Simulation summary

ramsdellite TiO2 (Pnma) by GFN1-xTB (tight binding) → lowest Γ-point phonon frequency excluding acoustic modes (imaginary reported as negative) 69.81 cm^-1
cubic MgPb3O4 (P-43m, #215) by SCAN (remark: doubtful: it includes the strain energy of another functional's geometry) → E_form -1.41 eV per atom
rhombohedral TiV2MoO6 (R3, #146), (11-20) in-plane biaxial strain of -1.2% by r2SCAN meta-GGA (remark: doubtful: the gap is so narrow that the bands may be crossed or inverted) → calculated VBM–CBM gap 0.14 eV
rhombohedral MgTi2C (R3m, #160) by DFT-LDA → E_form -0.53 eV per atom
ilmenite-type ZnSnO3 (R-3) by rigid-ion Morse (force field) → V/N 11.2 A^3/atom
trigonal InGa2Al3Sb6 (P3m1, #156), at a pressure of 4 GPa by DFT (PBEsol) → lowest Γ-point phonon frequency excluding acoustic modes (imaginary reported as negative) 23.23 cm^-1
rhombohedral Ni2PtAg3Bi6 (R-3, #148) by r2SCAN meta-GGA (remark: without LO-TO splitting) → highest optical phonon frequency at Γ 159 cm^-1
triclinic In2LuAlSe5S (P1, #1) by DFT-LDA (remark: doubtful: it includes the strain energy of another functional's geometry) → E_form -0.90 eV per atom
triclinic Li2ScTlS2Se2 (P1, #1), -0.75% strain applied along the [010] axis by r2SCAN meta-GGA → lowest Γ-point phonon frequency excluding acoustic modes (imaginary reported as negative) 63.22 cm^-1
Li2GaScO4 (P2/m) by r²SCAN+D3(BJ) (remark: doubtful) → hole effective mass (harmonic mean over directions) 1.484 m₀
KNaZn2Sb2 (P-3m1) by SOGGA (remark: without LO-TO splitting) → highest optical phonon frequency at Γ 214 cm^-1
orthorhombic NiCu (Pmma, #51) by DFT (PBEsol) → density of states N(E) averaged over approximately EF ± 0.2 eV 1.285 states/eV per atom, average Fermi velocity 2.064 10⁵ m/s
orthorhombic KSnH (Ama2, #40) by DFT-LDA → calculated VBM–CBM gap 0.33 eV
trigonal CdSiTeO6 (P312, #149) by DFT (PBEsol) → V/N 11.4 A^3/atom
LaLuNb2O8 (Cm) by MACE-MPA-0 (machine-learned potential) → ω_max(Γ) of the simulation cell 850.7 cm^-1
orthorhombic LiGaSeS (I212121, #24), (001) in-plane biaxial strain of +1.5% by DFT (PBEsol) → static relative permittivity 8.4